Within HSEsol, HgCd7Al8Sb8Te8 (P1) is found to have a calculated E<sub>g</sub>^SOC of 1.45 eV, a crystallographic density D<sub>x</sub> of 5.35 g/cm³ and a ΔE vs. competing phases of 14 meV per atom. θ-CuAl<sub>2</sub> (#140) was studied in r2SCAN, where its charge-current spin polarization P<sub>j</sub> (majority spin positive) equals 0.00 %, its smallest principal value of the plasma frequency tensor equals 8.38 eV, its maximum directional plasma frequency ω<sub>p</sub>,max equals 8.98 eV, its electron mean free path–resistivity product λρ_0 equals 7.9 10⁻¹⁶ Ω m², its resistivity times electron mean free path along the axis where the product is smallest equals 7.0 10⁻¹⁶ Ω m² and its highest ρλ among the transport axes equals 8.5 10⁻¹⁶ Ω m². Within a fit to the RPA's screening (on r2SCAN's bands), orthorhombic Cs<sub>2</sub>Cd<sub>3</sub>Te<sub>4</sub> (#72) is found to have a reciprocal screening length of 1.13 Å⁻¹. Within r2SCAN, orthorhombic LiGaSe<sub>2</sub> (#33) is found to have a bulk elastic modulus of 39 GPa. Within r2SCAN, trigonal Mg<sub>2</sub>Hg<sub>7</sub>(10-11) surface (#164) is found to have an adsorption energy of intact H<sub>2</sub>O (r²SCAN) of -0.72 eV. Ca3SnSe4 (P4/mmm) (start: r²SCAN) was studied in G0W0@r2SCAN, where its minimum direct gap from r²SCAN-based G₀W₀ equals 0.93 eV and its difference between the direct and fundamental band gaps (G0W0 from r2SCAN) equals 0.02 eV. triclinic Sr<sub>4</sub>BiNbV<sub>6</sub>O<sub>22</sub> (#1) was studied in HSE06, where its calculated lowest direct bandgap equals 1.10 eV. orthorhombic PdTe<sub>4</sub>(010) surface (#53) (slab: large) was studied in learned potential, on a structure that it relaxed and DFT didn't, where its oxygen adsorption energy predicted by a machine-learning interatomic potential on a structure optimised by the potential rather than by DFT equals 1.895 eV. Within r2SCAN, cubic Ni<sub>7</sub>Pt(111) surface (#225) is found to have a surface energy per unit area of 1.99 J/m2. NiAs-type PtBi (#194) was studied in r2SCAN+rVV10, where its shear elastic modulus equals 33 GPa and its Young's modulus E equals 92 GPa. The (211) surface of In4PbBi3 (I4/mcm) was studied in r2SCAN+rVV10, where its surface energy per unit area equals 0.49 J/m2. Within r2SCAN+rVV10, trigonal CsNaSn(0001) surface (#164) is found to have a surface energy per unit area of 0.07 J/m2. Within HSE06, orthorhombic BaMnF<sub>5</sub> (#19) is found to have a calculated band gap of 3.75 eV. Within r2SCAN+rVV10, tetragonal CdZnSn<sub>2</sub>As<sub>4</sub>(001) surface (#82) is found to have a surface energy per unit area of 0.81 J/m2. Within r2SCAN, Nb8CrRh23 (P4/mmm) is found to have a bulk elastic modulus of 266 GPa. Within r2SCAN+rVV10, tetragonal ScHfSb (#129) is found to have an equilibrium crystal shape (ECS) elongation of 1, an ECS flatness of 1.4, a percentage of total facet area from the dominant form in the equilibrium morphology of 31.5 %, an area-averaged γ of the equilibrium crystal shape (ECS) of 1.37 J/m2, a formation energy of a 5 nm nanoparticle of -0.521 eV atom⁻¹ and an equilibrium morphology sphericity of 0.92.